Computed values

Crystal; Space group; System; observed; Functional; Remark; Result
Zn2MgO3; Immm; -; -; MACE-MPA-0 (machine-learned potential); -; volume per atom 10.0 Å³ per atom
B6AsN5; P31m; -; -; PET-OMAD-S (machine-learned potential); -; volume per atom 7.0 Å³ per atom
Ta2NiS6; P42/mnm; -; -; MGGAC; -; near-Fermi-level density of states (DOS, window half-width ≈ 0.4 eV) 0.380 states/eV per atom
MoV3; Fm-3m; -; -; DFT (PBEsol); -; bulk modulus K 218 GPa
AlCu2La; R-3m; -; -; DFT (PBEsol); -; Debye temperature ΘD from the average sound velocity 273.4 K
In6Cd2Sr2O12Te; Fmm2; -; -; DFT (PBEsol); doubtful; "average high-frequency dielectric constant 4.180; n∞ (orientational average) 2.044"
Rh3CoSi8; Pm-3m; -; -; DFT (PBEsol); -; "near-Fermi-level density of states (DOS, window half-width ≈ 0.4 eV) 0.317 states/eV per atom; maximum zone-centre vibrational frequency of the computational cell 388.8 1/cm"
LiNaRb2Se2; P-4m2; using the Cs2NaLiSe2 cell parameters; -; G0W0+BSE; -; n(589 nm) with excitonic effects 2.108
cubic Laves phase Cr2Ta; -; -; -; r2SCAN meta-GGA; without LO-TO splitting; highest optical phonon frequency at Γ 416 1/cm
La5ScO9; Cm; -; -; HSE06 hybrid DFT; -; volume per atom 15.9 Å³ per atom
NiAs-type magnesium telluride; -; -; MgTe (phase not stated): band gap = 3.5 eV (approximate value); HISS+SOC; -; calculated energy gap 1.54 eV
Ag2Si; R-3m; -; -; MACE-MPA-0 (machine-learned potential); -; "elastic stiffness constant C44 11.33 GPa; Poisson's ratio (Voigt–Reuss–Hill average) 0.403; longitudinal sound velocity vl (polycrystalline) 3.705 km s⁻¹; transverse sound velocity vt of the polycrystalline aggregate 1.494 km s⁻¹; Debye temperature ΘD from the average sound velocity 193.2 K"